Computed values

Compound  Space group  System  Functional  Remark  Result
hydrogen interstitial (H_i) in amorphous In-Zn oxide with In:Zn = 2:1  -  168-atom cell, configuration 6  HSE06 (relaxed in HSE06)  a learned potential made the glass; the activation energy is too high, to judge by measurements; the highest saddle's energy is only estimated  long-range migration enthalpy Em from the ground-state site, q = +1 1.11 eV
amorphous InGaZnO4 with a low mass density of 5.24 g cm⁻³  -  O atom (of a hydroxyl; neighbours Zn at 1.91 Å (which has 4 O), Zn at 2.03 Å (4 O); H at 1.005 Å; 1.0 Å from the defect) at interstitial H (charge -1; as a hydroxyl; nearest metals Zn at 2.4 Å, Zn at 2.4 Å, Ga at 2.6 Å, In at 2.9 Å and In at 3.5 Å)  LAK ΔSCF on r²SCAN geometries  a learned potential made the glass; it may ionize in a larger cell; metals trap two of the electrons, and in HSE06 such forms are almost never as stable as charge +1; without the cell's charged background, about 0.2 eV higher per unit of positive charge  ΔEB(O 1s) with respect to the pristine-film O average 0.35 eV
clean W(100) surface  -  one impact of a neutral 15 eV He atom, 0° off-normal, 0 K slab, initial line of flight 1.41 and 1.74 Å from two W atoms of the top layer, depth z positive into the slab from the outermost host atom  r²SCAN molecular dynamics  one trajectory, not a mean  depth of the incident particle at 17.5 fs 0.55 angstrom; depth of the incident particle at 18.6 fs 0.51 angstrom; depth of the incident particle at 25.7 fs -0.56 angstrom; depth of the incident particle at 31.4 fs -1.84 angstrom; depth of the incident particle at 34 fs -2.48 angstrom; depth of the incident particle at 39.2 fs -3.75 angstrom
rocksalt zirconium nitride  Fm-3m  V_N  RPBE  not checked against measurements  isotropic elastic dipole (positive for lattice expansion) 0.5 eV
In4 cluster on Ru(0001)  -  energetically best mounded or standing shape  r²SCAN+rVV10  the program warned about an electronic state  shortest In-In distance in the cluster 2.87 angstrom; shortest adsorbate–Ru(surface) distance 2.59 angstrom; net Bader charge of the cluster 0.89 e; Hirshfeld-partitioned net spin moment on the supported cluster 0.0 μ_B; energy to detach the cluster from the support with its shape held frozen (positive if bound) 8.61 eV
(111)-oriented silicon in which every top surface atom carries one H atom  -  etch step (*Si)GeHCl2 + HCl(g) → *SiH + GeHCl3(g) (HCl breaking the last Ge-Si back bond), A_cell = 1.15 nm²  transition-state theory on RPBE//r²SCAN+rVV10  r2SCAN+rVV10 missed its lab check on barriers  log10 reaction rate (s⁻¹ per free site, from gas, 1 Torr, 25 °C) -32.2; log10 reaction rate (s⁻¹ per free site, from gas, 1 Torr, 250 °C) -17.2; log10 reaction rate (s⁻¹ per free site, from gas, 1 Torr, 600 °C) -9.2
neutral Rh atom interacting with a neutral Ag atom in vacuum  -  lowest-lying state found, unrestricted orbitals  scalar-relativistic Hartree-Fock  unlike r2SCAN's  net number of unpaired electrons at 0.45 Å 8; net number of unpaired electrons at 0.7 Å 2; net number of unpaired electrons at 1.2 Å 4; net number of unpaired electrons at 1.3 Å 0.00; net number of unpaired electrons at 1.4 Å 2
ClF3 on am-HfO2 with a surface OH concentration of 6.7×10¹⁴ cm⁻²  -  molecularly adsorbed at 0.84 per nm²  r²SCAN+rVV10  one small patch, and a learned potential made the glass; at best metastable, as a reacted form is lower in r2SCAN+rVV10  Bader charge on the adsorbate (net, positive for electron loss) -0.41 e; vacuum level shift upon adsorption 0.84 eV